Computed values

We ran PBE on HfZrO4 (P21) (+1.6% biaxial strain in the (100) plane) and found that its distance from hafnium to the furthest atom in its first coordination sphere is 2.322 Å and its strain perpendicular to the (100) plane is -1.155 %.

We ran PBEsol on HfTiO4 (P21/m) (+3.6% uniaxial strain along [010]) and found that its distance from hafnium to the furthest atom in its first coordination sphere is 2.318 Å and its mean transverse normal strain is -0.736 %.